Computed values

1. Cr3Mn4 (101) surface (I4/mmm), 8.2 Å thin film: HSE06 work function Φ 3.9 eV
2. MnFe2Ni (R-3m), (11-20) surface, 4.9 Å film: r2SCAN (remark: doubtful) work function Φ 4.0 eV
3. V3PtN (100) surface (C2/m), 8.8 Å thin film: r2SCAN work function Φ 4.9 eV
4. NbNi2 (10-10) surface (P63/mmc), 8.2 Å thin film: HSE03 work function Φ 4.2 eV
5. Nb2Cu3Al (P63/mmc), (10-10) surface, 12.8 Å film: r2SCAN work function Φ 4.0 eV
6. YPo (001) surface (Fm-3m), 15.6 Å thin film: LDA work function Φ 3.5 eV
7. PtAuBi2 (11-20) surface (R-3m), 8.0 Å thin film: r2SCAN work function Φ 4.4 eV
8. Mg3Au2Zn (101) surface (P4/mmm), 9.4 Å thin film: LDA work function Φ 3.6 eV
9. Mg2TiAu3 (110) surface (P4/mmm), 6.7 Å thin film: HSE06 work function Φ 4.0 eV
10. BaIr2In5 (100) surface (Immm), 10.9 Å thin film: r2SCAN work function Φ 3.8 eV
11. RuCu2Al6 (10-11) surface (P-3m1), 9.9 Å thin film: PBEsol work function Φ 4.1 eV
12. Hf2NbGa (110) surface (P4/mmm), 12.1 Å thin film: PBEsol work function Φ 4.4 eV
13. Nb2WMo (F-43m), (110) surface, 6.8 Å film: MGGAC work function Φ 4.8 eV
14. D019 MoCo3 (0001) surface, 4.0 Å thin film: WC work function Φ 4.8 eV
15. AgSn5 (Cmmm), (100) surface, 7.5 Å film: r2SCAN work function Φ 4.0 eV
16. LaHfRh2 (110) surface (P4/mmm), 9.2 Å thin film: r²SCAN+SOC work function Φ 3.2 eV
17. La2RuPd (Fm-3m), (110) surface, 12.6 Å film: PBEsol work function Φ 3.1 eV
18. Ca2Pd2Bi, (100)-oriented film, slab thickness of about 8 Å, indexed in the ordered cell, Ca atoms nearest the surface replaced with Ba: LDA work function Φ 2.4 eV
19. Hf5Rh4Zn (P4/mmm), (101) surface, 12.9 Å film: r2SCAN work function Φ 4.2 eV
20. TiCu3 (Pmmn), (100) surface, 4.3 Å film: PBEsol work function Φ 4.3 eV
21. Mg6RhBi2 (10-10) surface (P-62m), 14.0 Å thin film: r²SCAN+SOC work function Φ 3.6 eV
22. LaCu2P2 (101) surface (I4/mmm), 11.0 Å thin film: r2SCAN work function Φ 4.9 eV
23. NbNi2Al (110) surface (P4/mmm), 17.6 Å thin film: optB88-vdW work function Φ 4.3 eV
24. MgVGe (P4/nmm), (100) surface, 9.5 Å film: PBEsol work function Φ 4.3 eV